Simulation summary

Compound; Symmetry; System; Functional; Remark; Resonant phonon-scattering frequency [THz]
4H-SiC; -; Ni(Si), 4H polytype, hexagonal (h) Si site, charge -1, 3 unpaired electrons; r2SCAN + T-matrix; "not checked against measurements; the defect's scattering is probably a little low; a weak resonance can come from the cell's size; leaves out scattering by the defect's spin or reorientation"; 5.9
cubic diamond (C); -; O(C), charge +2; r2SCAN + T-matrix; not checked against measurements; 8.1
wurtzite AlN; P63mc; K on Al's site, charge -2; r2SCAN + T-matrix; "not checked against measurements; the defect's scattering is probably a little low; a weak resonance can come from the cell's size"; 3.9
c-boron nitride; -; substitutional Zn impurity at the B site, charge -1; HSE06 (partly with r2SCAN force constants) + T-matrix; "not checked against measurements; the defect's scattering is probably a little low; a weak resonance can come from the cell's size"; 6.9
zinc-blende AlSb; -; N(Sb), neutral; HSE06 (partly with r2SCAN force constants) + T-matrix; not checked against measurements; 3.2
diamond cubic Si; -; Ru(Si), neutral; HSE06 (partly with r2SCAN force constants) + T-matrix; "not checked against measurements; from a small supercell, whose images affect the defect strongly"; 2.7
zinc-blende BP; F-43m, #216; F(P), neutral, F relaxed off the site; HSE06 (partly with r2SCAN force constants) + T-matrix; "not checked against measurements; from a small supercell, whose images affect the defect strongly"; 4.1
GaInZnO4; R3m, #160; Ti(Zn), ordered model, charge +2; HSE06 (partly with r2SCAN force constants) + T-matrix; "not checked against measurements; the defect's scattering is probably a little low; a weak resonance can come from the cell's size; the real, disordered material conducts heat much less well"; 2.3
zinc-blende GaAs; F-43m; interstitial Mo, neutral; r2SCAN + T-matrix; not checked against measurements; 3.8